## low-density non-crystalline InGaZnO<sub>4</sub> (mass density 5.24 g/cm³), O atom (neighbours Ga at 1.87 Å (which has 4 O), Ga at 1.87 Å (4 O), In at 2.20 Å (3 O); 3.92 Å from the defect) at an O vacancy holding one H (charge 0; as H on metal; the missing O was bonded to 1 In and 2 Zn; nearest metals Zn at 1.6 Å, Zn at 2.0 Å, In at 2.1 Å, Zn at 3.8 Å and In at 4.0 Å)
LAK on r2SCAN geometries results
remark: not checked against measurements; a learned potential made the glass; it may ionize in a larger cell; this form is never the stable one in HSE06
A<sub>iso</sub>(¹⁷O): -114 MHz
smallest-magnitude principal value of the ¹⁷O hyperfine tensor: -106 MHz
principal ¹⁷O hyperfine coupling constant of intermediate magnitude: -107 MHz
¹⁷O hyperfine principal value (largest in magnitude): -130 MHz